Compound, Symmetry, Case, Theory, Remark, Result
monoclinic ZrO2, "P2_1/c, monoclinic", "complex formed by a substitutional lanthanum impurity at the zirconium site and a substitutional titanium impurity at the zirconium site (La_Zr–Ti_Zr), charge -2, spin 1/2, about C1 symmetry, nucleus: Zr with 7 O at 2.05 to 2.32 Å, 3.55 Å from the atom with the most spin", DD-PBE0 on HSE06 geometries, -, Voronoi spin population of the atom 0.004 electrons
GaN, -, "complex formed by a substitutional arsenic impurity at the nitrogen site and a substitutional boron impurity at the gallium site (As_N–B_Ga), total magnetic moment 1 μB for q = +1 and 0 μB for q = 0", HSE06 + one-dimensional multiphonon theory, "from an extrapolated curve; near or past the s-wave limit, so it only shows fast capture; such values missed their lab check badly, and real capture can be far faster", "hole trapping cross-section at 300 K, direct multiphonon mechanism, trap charge 0 before capture 7.5e-14 cm²; hole trapping cross-section at 150 K, direct multiphonon mechanism, trap charge 0 before capture 1.1e-13 cm²; hole trapping cross-section at 450 K, direct multiphonon mechanism, trap charge 0 before capture 5.9e-14 cm²; nonradiative hole capture coefficient at 300 K, direct multiphonon emission, for a centre initially in charge state 0 7.5e-07 cm³/s; local Arrhenius activation energy of the cross-section for capturing a hole at charge 0, near 300 K -0.01 eV"
zinc-blende ZnS, "F-43m, cubic", substitutional bismuth impurity at the sulfur site (Bi_S), DFT-HSE06, "spin-orbit coupling matters here, and is left out; the host's gap may be too narrow; not checked against measurements", (+/2+) defect level above the top of the valence band 0.53 eV; (+/2+) defect level below the bottom of the conduction band 2.85 eV; (0/+) defect level above the top of the valence band 1.16 eV; donor ionization energy (0/+) 2.22 eV; acceptor ionization energy (-/0) 1.79 eV; (-/0) defect level below the bottom of the conduction band 1.58 eV
CH on Se's site in free-standing monolayer 1T-ZrSe2, -, -, rev-vdW-DF2, depends on the cell's size; one charge is never the lowest in HSE06 (negative U); such values missed their lab check, (0/+) defect level above the top of the valence band -0.52 eV; donor ionization energy (0/+) 0.98 eV; (+1/0) charge transition level relative to the vacuum level -6.28 eV
amorphous oxide of Ga and Zn in the atomic ratio 2:1, -, "Zn atom (bonded to 4 O; 3.64 Å from the defect) at an O vacancy holding two H (charge +2; as one H on metal and a hydroxyl; the missing O was bonded to 2 Ga and 1 Zn; nearest metals Ga at 1.7 Å, Zn at 2.0 Å, Ga at 2.5 Å, Zn at 2.9 Å and Ga at 3.1 Å)", LAK on r2SCAN geometries, such values missed their lab check; a learned potential made the glass; includes a lasting rearrangement of the glass, nuclear quadrupole coupling constant C_Q of ⁶⁷Zn -21.1 MHz
a-GeS2, -, "one CH4 molecule, bottleneck geometry for a single cell: centre to nearest atom of the empty glass 2.28 Å, shortest guest–glass separation H···S 2.67 Å", rev-vdW-DF2 on r2SCAN+rVV10 geometries, "not checked against measurements; a learned potential made the glass; what the saddle joins is unconfirmed; the barrier is only a lower bound for its path; one of the path's saddles is unconfirmed, so the barrier may be too low", "permeation barrier (highest point on the lowest-barrier path through the glass, relative to the free gas) 0.72 eV; bottleneck energy of the easiest diffusion path through the glass, relative to the most stable site 1.01 eV"
"bare Ge(100), with buckled dimers (p(2×2))", -, "Cl atom (bonded to Ta; Cl-Ta 2.26 Å) of intact adsorbed TaCl5, coverage 0.78 per nm²", r2SCAN ΔSCF on r2SCAN+rVV10 geometries, not checked against measurements, "initial-state contribution to the Cl 2p3/2 core-level shift relative to Cl bonded to Ta in gaseous TaCl5, a mean over 5 such atoms 0.07 eV"
bare (110)-oriented tantalum surface, -, "intact adsorbed SiMe2(NMe2)2, at a coverage of 0.81/nm²", r2SCAN on r2SCAN+rVV10 geometries, "at best metastable, as a reacted form is lower", Φ_(surface+adsorbate) 3.08 eV
amorphous oxide of Ga and Zn in the atomic ratio 5:1, -, "Zn atom (bonded to 4 O; 3.67 Å from the defect) at interstitial H (charge -1; as H on metal; nearest metals Ga at 1.6 Å, Zn at 1.9 Å, Ga at 3.0 Å, Ga at 3.2 Å and Ga at 3.2 Å)", DFT-r2SCAN, "not checked against measurements; a learned potential made the glass; usually not the lowest form at this charge; without the cell's charged background, about 0.2 eV higher per unit of positive charge; with the core hole its sign may differ", Zn 1s BE shift (initial state only) vs. mean Zn BE of the defect-free film 0.42 eV; initial-state Zn 1s core-level binding energy shift relative to the same atom in the defect-free structure -0.01 eV
reaction AlH3(N(CH3)3)* → AlH3* + N(CH3)3* on Al-terminated Al3Ti(110) precovered with 15.0 F per nm², -, lateral cell area: 1.4 nm², rev-vdW-DF2, this method missed its lab check on clean surfaces' barriers; the surface itself rearranges; the layer rearranges into a lower form than its reference; an adsorbed state may be short-lived; it may split as it lands; counts from the reactant's rearranged layer; may include a further rebuilding of the surface, transition-state energy relative to the adsorbed reactant 1.41 eV
4H-SiC, -, "substitutional gadolinium impurity at the carbon site (Gd_C), polytype 4H, C k-site, q = +2, 1 unpaired e⁻, Gd relaxed off-site, carrier scattering excluded, N_def = 1E20/cm³, directional avg.", r2SCAN + T-matrix and Boltzmann transport, this method missed its lab check on dopants that give free carriers; the defect's scattering is probably a little low; leaves out scattering by the defect's spin or reorientation; may not be converged in the phonon mesh, "κL (300 K, boundary MFP 20 nm) 19.6 W/(m·K); κL (300 K, boundary MFP 100 nm) 34.0 W/(m·K); κL (300 K, boundary MFP 1000 nm) 47.9 W/(m·K)"
"CCHCHCHCC(ads) → CCCHCHCC(ads) + H(ads) on C54-TiSi2(131) (Si/Ti termination, a < b < c)", -, -, rev-vdW-DF2, the surface itself rearranges; a much lower path may exist, "stretched C-H bond length in the TS geometry (bond breaking) 1.55 Å; rigid-slab imaginary frequency at the first-order saddle point, given as a positive number 956 1/cm; q_Bader(ads) at the TS -4.48 e; zero-point energy correction to the forward activation energy -0.21 eV"
"hydroxylated α-cristobalite SiO2(101) (single silanols, 4.9 OH/nm²)", -, "reaction O-SiH2(NEt2)* + H2 → O-SiH3* + HNEt2 (co-reactant's ligand exchange; following O-H* + SiH2(NEt2)2 → O-SiH2(NEt2)* + HNEt2; the grafted Si is bonded to one O of the surface), lateral cell size 1.63 nm²", r2SCAN+rVV10, -, zero-point energy correction to the activation barrier from the adsorbed state 0.07 eV; ΔZPE‡ relative to the separated reactants 0.10 eV; ΔZPE_ads (pre-reaction state) 0.04 eV; ΔZPE (separated reactants → separated products) 0.20 eV
HfSiO4, I41/amd, "Si on Hf's site next to Si on Hf's site, charge -1, spin 1/2, about C1 symmetry, nucleus: O with 2 Si at 1.66 to 1.67 Å and 1 Hf at 2.31 Å, 1.67 Å from the atom with the most spin", DFT-HSE06, this charge is never the stable one, isotropic hyperfine interaction with the oxygen-17 nucleus -37.6 MHz; uniaxial hyperfine constant b of the oxygen-17 nucleus (A∥ = a + 2b) -6.30 MHz; ¹⁷O NQCC -4.84 MHz; asymmetry parameter η 0.53; Voronoi spin population of the atom 0.037 electrons; s-orbital spin population in the atom's PAW sphere 0.004 electrons
Si substituting for Al near the a-Al2O3/a-SiO2 interface, -, "1.7 Å into the amorphous Al2O3 from interface 2, at a site bonded to 4 O, Fermi level at the VBM of amorphous Al2O3, against Si and fcc Al", DFT-HSE06, one site in one model; includes a wider rearrangement of the stack; not converged with the cell's size; a hybrid's energy for a metal is a doubtful reference; not checked against measurements, defect formation energy in charge state +1 -2.14 eV
transition state of the gas-phase reaction MoH2Cp2 + Si(OOH)(OSiH3)3 → MoH(OOSi(OSiH3)3)Cp2 + H2, -, singlet path; second reactant: a molecular model of a hydroperoxide; surface modeled: silica, ωB97X-D3(BJ), "another of the model's groups binds in the highest saddle, which may lie too low", H–H distance of the bond being formed 0.78 Å; H-H Mayer bond order (forming bond) 0.81
amorphous indium gallium zinc oxide with an atomic ratio of In:Ga:Zn = 1:2:1, -, "O atom (bonded to 1 In, 1 Ga and 1 Zn; 1.64 Å from the defect) at an O vacancy holding two H (charge +2; as one H on metal and a hydroxyl; the missing O was bonded to 1 In, 1 Ga and 1 Zn; nearest metals Zn at 1.9 Å, Ga at 2.1 Å, In at 2.9 Å, Ga at 3.3 Å and Ga at 3.3 Å)", DFT-r2SCAN, "not checked against measurements; a learned potential made the glass; without the cell's charged background, about 0.2 eV higher per unit of positive charge; with the core hole its sign may differ", O 1s BE shift (initial state only) vs. mean O BE of the defect-free film -0.20 eV; initial-state O 1s core-level binding energy shift relative to the same atom in the defect-free structure 0.53 eV
cubic Y2O3, Ia-3, "Ca on Y's site next to a vacancy of O, in its lowest form at each charge", DFT-HSE06, the supercell may bias an open shell's anisotropy; not checked against measurements, "lowest principal elastic dipole moment at charge 0 (positive sign: defect expands the lattice) 2.0 eV; median of the three elastic dipole tensor eigenvalues for the defect with charge 0 (positive when the crystal tends to expand) 2.4 eV; P1 in the 0 charge state (elastic dipole principal values ordered P1 ≥ P2 ≥ P3, positive for dilatation of the crystal) 2.9 eV"
amorphous oxide of In and Zn in the atomic ratio 5:1, -, "O atom (bonded to 2 In and 2 Zn; 3.49 Å from the defect) at interstitial H (charge +1; as a hydroxyl; nearest metals Zn at 2.3 Å, Zn at 2.3 Å, In at 2.5 Å, In at 2.6 Å and In at 2.7 Å)", DFT-r2SCAN, such values missed their lab check; a learned potential made the glass, ¹⁷O quadrupolar coupling constant C_Q 3.82 MHz; electric field gradient asymmetry parameter 0.15
2H-MoSe2 (P63/mmc) with Te on 6.25% of the Se sites (2.0×10²¹ cm⁻³), -, "bulk layered crystal, periodic array of neutral dopants, at the undoped r2SCAN+rVV10 lattice, no spin-orbit coupling", r2SCAN on r2SCAN+rVV10 geometries, not checked against measurements, "E(lowest split CBM level, doped) − E_CBM(undoped) -0.041 eV; spectral weight of the lowest level of the split conduction band edge 85 %; dopant-induced shift of the second-lowest CBM sublevel 0.031 eV; spectral weight of the second-lowest level of the split conduction band edge 7 %"
amorphous oxide of In and Zn in the atomic ratio 1:3, -, "Zn atom (bonded to 4 O; 3.38 Å from the defect) at an O vacancy holding two H (charge +2; as one H on metal and a hydroxyl; the missing O was bonded to 4 Zn; nearest metals Zn at 1.9 Å, Zn at 1.9 Å, Zn at 2.1 Å, Zn at 3.2 Å and Zn at 3.4 Å)", DFT-r2SCAN, "not checked against measurements; a learned potential made the glass; without the cell's charged background, about 0.2 eV higher per unit of positive charge; with the core hole its sign may differ", Zn 1s BE shift (initial state only) vs. mean Zn BE of the defect-free film -0.12 eV; initial-state Zn 1s core-level binding energy shift relative to the same atom in the defect-free structure -0.18 eV
Si, -, "complex formed by substitutional gold and an interstitial manganese atom (Au_Si–Mn_i), charge-state-specific ground-state geometry", DFT-HSE06, -, acceptor ionization energy (-/0) 0.82 eV; pressure coefficient of the (0/-1) transition level relative to the valence band maximum 3 meV/GPa; d[EC − ε(0/-1)]/dP -21 meV/GPa
amorphous In-Zn oxide (In:Zn = 1:5), -, "In atom (bonded to 5 O; 3.83 Å from the defect) at an O vacancy (charge +2; the missing O was bonded to 4 Zn; nearest metals Zn at 1.9 Å, Zn at 2.2 Å, Zn at 2.5 Å, Zn at 2.5 Å and Zn at 3.3 Å)", DFT-r2SCAN, "such values missed their lab check, which had only other elements; a learned potential made the glass", ¹¹⁵In nuclear quadrupole coupling constant (C_Q) 359 MHz; electric field gradient asymmetry parameter 0.28
"SiF2I* → SiF2* + I* elementary reaction on Si-terminated ZrSi2 ((021) facet, axes c < a < b)", -, -, harmonic transition-state theory on r2SCAN+rVV10//rev-vdW-DF2, the same calculation in rev-vdW-DF2 missed its lab check on barriers, log10 kf(200 °C) in s⁻¹ 8.4; log10 kf(300 °C) in s⁻¹ 9.1; log10 kf(400 °C) in s⁻¹ 9.7; log10 of the reverse reaction rate per site in s⁻¹ at unit coverages and 300 °C 0.6